According to HSE06, Hf<sub>Al</sub> in α-Al<sub>2</sub>O<sub>3</sub> has a nearest-neighbor Hf-O distance (charge state -3) of 1.99 Å and a distance of the Hf atom from the lattice site, charge -3 of 0.30 Å.

At the PBE0-D3(BJ) level, the gas-phase reaction PtMe2(cod) + NH3 → PtMe(NH2)(cod) + CH4 (cod: 1,5-cyclooctadiene) (remark: not checked against measurements; the barrier from the reactants' complex may be much higher) shows a ΔH‡ (298 K), one step, relative to separated reactants of 145.5 kJ mol⁻¹ and an Eyring activation entropy of one step at 298 K and 1 bar, with separated reactants as reference of -157 J/(mol K).

At the HSE06 ΔSCF on r2SCAN+rVV10 geometries level, an F atom (bonded to Xe, and to Hf of the surface) of intact adsorbed XeF2 on hydroxylated (-111) surface of monoclinic HfO<sub>2</sub> with 2.3 terminal and 2.3 bridging OH groups per nm² (coverage 0.76 per nm²) (remark: its lab check passed, but had no case like this; at best metastable, as a reacted form is lower; less sure, as electrons probably drifted into a level that the hole pulls down) shows an E<sub>B</sub>(F 1s) (adsorbate-free surface E<sub>vac</sub> = 0, calibrated to one experimental line) of 690.59 eV.

According to harmonic transition-state theory on rev-vdW-DF2, the reaction COH* → CO* + H* on Ni/Si-terminated NiSi(111) (remark: this method missed its lab check on barriers) has a 200 °C forward rate constant, log10(k/s⁻¹) of 8.7, a 300 °C forward rate constant, log10(k/s⁻¹) of 9.3, a 400 °C forward rate constant, log10(k/s⁻¹) of 9.7 and a log10 of the backward rate constant in site⁻¹ s⁻¹ at 300 °C and unit coverages of 0.4.

According to HSE06-D3(BJ)//r2SCAN+rVV10, the etch step (*Si)GeF3 + HCl(g) → *SiH + GeClF3(g) (HCl breaking the last Ge-Si back bond) on hydrogen-terminated silicon (111) with one Si-H bond per top-layer atom (1.15 nm² cell) (remark: its k-points omit Γ, so the gap may be too wide) has a lowest unoccupied orbital energy ε<sub>LUMO</sub> of the slab relative to E<sub>vac</sub> (post-step, any volatile product removed) of -3.45 eV.

At the r2SCAN+rVV10 level, a free-standing (101) film of 8 cation layers cut from non-polar orthorhombic (Pbcn) ZrO2 (indexed on a 5.0 × 5.6 × 5.2 Å cell, with 2 H2O taken up on each face per 41 Å² cell) (remark: not checked against measurements; the Pbcn crystal isn't quite a minimum; it may have no barrier to the lower form; only metastable) shows an average bond length d<sub>avg</sub> of surface O coordinated to 3 metal atoms of 2.12 Å, an average q<sub>Bader</sub> of surface O bound to 3 cations of -1.33 e, an average M–OH bond length for surface OH coordinated to 1 cation of 1.99 Å, a mean Bader charge of surface μ_1-OH of -0.66 e, an average bond length of surface OH bridging 2 metal atoms of 2.22 Å and a mean net Bader charge of OH bridging 2 cations at the surface of -0.71 e.

At the rev-vdW-DF2 level, adsorbed Hf(NH)I<sub>2</sub> on Hf/N-terminated HfN(100) (remark: the program warned about an electronic state) shows a N-H bond length of the adsorbed species of 1.02 Å.

According to rev-vdW-DF2, SiH3(NiPr2) adsorbed on bare C54-TiSi2(001) (coverage 0.64 per nm², intact) (remark: not checked against measurements; the thin slab distorts; the surface is metastable, as it has a lower form; a bond of the surface opens) has an E<sub>ads</sub> (negative for stable adsorption) of -1.45 eV.

According to transition-state theory on HSE06-D3(BJ)//r2SCAN+rVV10 with a ωB97M-V cluster correction, the etch step (*O)GeF3 + H2O(g) → *OH + GeF3(OH)(g) (H2O breaking the last Ge-O back bond; once the site has reacted with 2 HF; Ge in place of the reacting Si atom; the site also has a dative bond to *OH) on hydroxylated α-cristobalite SiO<sub>2</sub>(101) (4.9 OH/nm², single silanols) (1.63 nm² cell) (remark: r2SCAN+rVV10 missed its lab check on barriers; the products lie above the transition state) has a log10 of the forward rate per vacant site (s⁻¹) from the gas at a reactant partial pressure of 1 Torr and 250 °C of -1.7, a log10 of the forward rate per vacant site (s⁻¹) from the gas at a reactant partial pressure of 1 Torr and 600 °C of -0.4, a log10 of the forward rate constant (s⁻¹) at 25 °C, starting from the adsorbed reactant of -5.1, a log10 of the forward rate constant (s⁻¹) at 250 °C, starting from the adsorbed reactant of 2.7 and a log10 of the forward rate constant (s⁻¹) at 600 °C, starting from the adsorbed reactant of 6.9.

According to CCSD(T)//ωB97X-D3(BJ), gaseous Y(SiH3)3 (name: tris(silyl)yttrium) (remark: not checked against measurements) has an ionization energy without geometry relaxation of 8.58 eV, an adiabatic ionisation potential (AIP) for forming the rearranged cation of 6.62 eV, a vertical EA of 1.58 eV, an adiabatic electron affinity E<sub>ea</sub> of 1.81 eV and a vertical detachment energy of the anion of 1.90 eV.

At the r²SCAN level, non-defect O atom near the interface of a-InGaZnO<sub>4</sub> with an a-Al<sub>2</sub>O<sub>3</sub> overlayer (0.7 Å into the amorphous InGaZnO4 from interface 2, total charge +1, reaction: O-H → H on another O, sought towards the channel's middle) (remark: one path at one site in one model; not checked against measurements) shows an energy barrier from the initial state to the transition state of 0.25 eV.

According to r²SCAN, an O atom (bonded to 1 In, 1 Ga and 1 Zn; 1.94 Å from the defect) at interstitial H (charge -1; as a hydroxyl; nearest metals Ga at 2.4 Å, In at 2.8 Å, In at 2.8 Å, Ga at 2.9 Å and Zn at 2.9 Å) in low-density a-InGaZnO<sub>4</sub> model with ρ = 5.53 g·cm⁻³ (remark: such values missed their lab check; a learned potential made the glass; it may ionize in a larger cell; metals trap two of the electrons, and in HSE06 such forms are almost never as stable as charge +1; includes a lasting rearrangement of the glass) has a C_Q (e²qQ/h) of ¹⁷O of 4.82 MHz and a quadrupolar asymmetry of 0.21.

According to transition-state theory with Eckart tunneling on PBE0-D3(BJ)//ωB97X-D3(BJ), the gas-phase silylation Nb(CH3)3Cl2 + SiH4 → Nb(SiH3)(CH3)3Cl + HCl (remark: not checked against measurements) has a log₁₀ of the second-order rate constant (cm³ molecule⁻¹ s⁻¹) in the infinite-pressure limit at 100 °C of -35.1, a log₁₀ of the second-order rate constant (cm³ molecule⁻¹ s⁻¹) in the infinite-pressure limit at 200 °C of -30.3, a log₁₀ of the second-order rate constant (cm³ molecule⁻¹ s⁻¹) in the infinite-pressure limit at 300 °C of -27.1 and a log₁₀ of the second-order rate constant (cm³ molecule⁻¹ s⁻¹) in the infinite-pressure limit at 400 °C of -24.9.

According to LAK on r2SCAN geometries, a Ga atom (bonded to 4 O; 3.03 Å from the defect) at an O vacancy holding one H (charge +1; as H on metal; the missing O was bonded to 1 In, 1 Ga and 1 Zn; nearest metals Zn at 1.7 Å, Ga at 2.0 Å, In at 2.6 Å, Ga at 3.1 Å and Ga at 3.2 Å) in amorphous 1:3:2 indium-gallium-zinc oxide (remark: such values missed their lab check; a learned potential made the glass) has a quadrupole interaction constant C_Q of the ⁷¹Ga nucleus of 21.3 MHz.

At the r2SCAN+rVV10 level, zinc blende Al0.75Sc0.25N with Gd on 8.33% of the cation sites (stress-free, one quasi-random Al32Sc12Gd4N48 cell) shows a volume per cation site of 23.79 Å³.

At the scalar-relativistic LDA level, an isolated pair of neutral Br and Cs atoms (lowest electronic state found, relative to the separate atoms) (remark: not checked against measurements) shows an interaction energy ΔE<sub>int</sub> at 0.7 Å of 945.0 eV, an interaction energy ΔE<sub>int</sub> at 0.8 Å of 574.5 eV, an interaction energy ΔE<sub>int</sub> at 0.9 Å of 363.8 eV, an interaction energy ΔE<sub>int</sub> at 1 Å of 240.9 eV, an interaction energy ΔE<sub>int</sub> at 1.1 Å of 164.4 eV and an interaction energy ΔE<sub>int</sub> at 1.2 Å of 114.0 eV.

At the PBEsol on rescaled r2SCAN geometries level, AlPt (space group P2<sub>1</sub>3) (remark: not checked against measurements) shows a bulk Sharvin conductance per unit area in the [110] direction at room temperature of 0.203 ×10¹⁵ S/m².

At the r2SCAN with HSE06 band edges level, Co<sub>i</sub> in anatase (TiO<sub>2</sub>) (remark: a lower state may be missing; a further charge may be stable) shows a most positive stable charge of 5 e and a lowest stable defect charge state of 0.00 e.

According to LAK, Ni<sub>2</sub>LiSi (space group Fm-3m) (remark: not checked against measurements) has a spin-summed Fermi surface area of 48.0 Å⁻², a Fermi velocity averaged over the Fermi surface of 5.95 ×10⁵ m/s and a density of states at the Fermi level of 0.577 states/(eV atom).

According to PBEsol, Mn diffusion along the coincidence interface of Cu(111) with N-terminated TiN(111) (matched at 4:3 surface cells, rotated by 30°, TiN strained by -2.4% and -2.4%) (remark: the same calculation in r2SCAN missed its lab check; an idealized interface) has a relative energy of substitutional Mn, referenced to the most stable Mn state there of 0.00 eV and a relative energy of the substitutional Mn–vacancy pair on Cu sites, referenced to the most stable Mn state there of 0.39 eV.

According to ωB97M-V//ωB97X-D3(BJ), the gas-phase dissociative ionization e⁻ + AuCl(CO) → Au(CO)⁺ + Cl + 2 e⁻ (remark: not checked against measurements) has a thermodynamic energy threshold E<sub>thr</sub> at 0 K of 12.00 eV.

At the r2SCAN+rVV10 level, a short-circuited NbN(111)/ZnO(0001)/NbN(111) capacitor with a wurtzite film and N-terminated electrodes (8 cation planes thick, rock-salt NbN strained to fit the film, abrupt single-domain model) (remark: not checked against measurements) shows a mean out-of-plane polar cation–anion off-centring in the bulk material of 0.63 Å.

At the LAK on r2SCAN geometries level, an In atom (bonded to 6 O; 2.75 Å from the defect) at interstitial H (charge +1; as a hydroxyl; nearest metals Zn at 2.3 Å, In at 2.6 Å, In at 2.7 Å, In at 2.8 Å and In at 2.8 Å) in amorphous In-Zn oxide (In:Zn = 2:1) (remark: such values missed their lab check, which had only other elements; a learned potential made the glass) shows an indium-115 quadrupolar coupling C_Q of -208 MHz.

According to r2SCAN+rVV10 on r2SCAN geometries, the recoil ejection of GeH from the surface of H-passivated Ge(111) (one H per top-layer Ge) (kick along the outward normal to the group GeH as a whole, which has 3 Ge-Ge bonds to the surface and whose Ge lies 1.55 Å below the highest atom, 1.25 nm² cell at 0 K) (remark: the same calculation in r2SCAN missed its lab check on differences between elements' cohesive energies) has an E<sub>removal</sub> (neutral GeH to infinite separation, unrelaxed) of 5.80 eV.

According to B2GP-PLYP-D3(BJ)//ωB97X-D3(BJ), the gas-phase dissociative electron attachment e⁻ + HfCl2(NMe2) → HfCl2 + NMe2⁻ (remark: not checked against measurements; spin-contaminated) has a thermodynamic energy threshold E<sub>thr</sub> at 0 K of 3.75 eV.

According to r²SCAN, tetragonal Hf<sub>0.5</sub>Zr<sub>0.5</sub>O<sub>2</sub> (P42/nmc) whose cation sites are 3.12% Ga and 3.12% Sc and whose O sites are 1.56% vacant for charge compensation (stress-free, one quasi-random Hf15Zr15GaScO63 cell) (remark: the same calculation in r2SCAN+rVV10 missed its lab check) has a ΔE relative to the polar Pca2_1 phase of 24.4 meV per formula unit.

According to ωB97M-V/SMD//B3LYP-D4 with 12 explicit outer waters, [Ba(C<sub>6</sub>H<sub>4</sub>O<sub>2</sub>)(H<sub>2</sub>O)<sub>7</sub>] dissolved in water (capped square antiprismatic, singlet, ligand bound by 2 phenolic O; ligand, in any protonation state: catecholate) has a total IAO charge of the explicit outer hydration shell of -0.05 e.

According to B2GP-PLYP-D3(BJ)//ωB97X-D3(BJ), the gas-phase dissociative electron attachment e⁻ + Si(NMe2)3(OiPr) → Si(NMe2)3⁻ + OiPr (remark: not checked against measurements) has a thermodynamic energy threshold E<sub>thr</sub> at 0 K of 4.36 eV.

According to ωB97X-D3(BJ), the transition-state structure for vapor-phase formation of Si(CH<sub>3</sub>)<sub>3</sub>(NH<sub>2</sub>) and SiCl(OSiH<sub>3</sub>)<sub>3</sub> from SiCl(CH<sub>3</sub>)<sub>3</sub> and Si(NH<sub>2</sub>)(OSiH<sub>3</sub>)<sub>3</sub> (singlet path, step 1 of 2; second reactant: a molecular model of an amino group on oxide; surface modeled: silicon oxynitride) has a Si–Cl distance (bond formed in the reaction) of 3.14 Å and a Si-Cl Mayer bond order (bond formed by the reaction) of 0.12.

At the r2SCAN on r2SCAN+rVV10 geometries level, reacted NF3 (split into N (on W) and 3 × F (on W)) on clean (110) surface of tungsten (coverage 0.88 per nm²) (remark: other products may be lower) shows a surface work function in the presence of the adsorbate of 5.02 eV.

According to DD-PBE0 + transition-state theory with r2SCAN prefactors, V_O in a-In-Ga-Zn-O (In:Ga:Zn = 4:1:1) (174-atom sample no. 1) (remark: a learned potential made the glass; not checked against measurements; the highest saddle's energy is only estimated) has a log10 of the defect diffusivity in cm²/s, charge +2, 100 °C of -20.5, a log10 of the defect diffusivity in cm²/s, charge +2, 200 °C of -16.5, a log10 of the defect diffusivity in cm²/s, charge +2, 300 °C of -13.8 and a log10 of the defect diffusivity in cm²/s, charge +2, 400 °C of -11.8.

At the transition-state theory on r2SCAN+rVV10 level, the reaction Si-CH3 + HBr → Si-Br + CH4 of one molecule with one Si-CH3 bond in organosilica glass (SiCOH) with Si:CH3 = 3:2 (model composition Si<sub>27</sub>C<sub>18</sub>O<sub>45</sub>H<sub>54</sub>) (at one 1.84 Å bond picked as typical, with the attacked Si bonded to 3 O and 1 C, and the leaving C to 3 H and 1 Si at angles of 110°, 112° and 112° to the bond) (remark: not checked against measurements; the glass is a bond-switching model; no tunnelling or back reaction) shows a log10(A/s⁻¹) at 25 °C (ZPE term included in A) of 11.9, a log10 of the first-order rate constant in s⁻¹ at 400 °C for a molecule adjacent to the bond of -1.3, a log10 per-bond rate (s⁻¹, equilibrated with 1 bar of gas, 400 °C) of -5.6, a log10(A/s⁻¹) at 400 °C (ZPE term included in A) of 12.0, a log10 of the first-order rate constant in s⁻¹ at 900 °C for a molecule adjacent to the bond of 4.4 and a log10 per-bond rate (s⁻¹, equilibrated with 1 bar of gas, 900 °C) of -0.8.